Compound  System  Functional  Remark  Result
α-cristobalite SiO2(101) with 4.9 single silanols per nm²  band of the bend of OH bonded to Si (2 modes per cell) at the reacting site after the step O-H* + Si(nPr)Cl3 → O-Si(nPr)Cl2* + HCl, 1.6 nm² cell  rev-vdW-DF2  such values missed their lab check in r2SCAN+rVV10; the product may have lower forms; less sure, as it couples to atoms that were held  harmonic wavenumber (intensity-weighted mean) 852 cm-1
(OH + H)/Si(100)-(2×1) with one pair on every dimer and all pairs oriented alike along the row  band of the bend of OH bonded to Si (mixed with the rock of CH3 bonded to N; one mode per cell) at the reacting site after the step O-H* + Hf(NEtMe)4 → O-Hf(NEtMe)3* + HNEtMe, cell covering 1.2 square nanometres  PBEsol  the product may have lower forms  harmonic wavenumber 1069 cm-1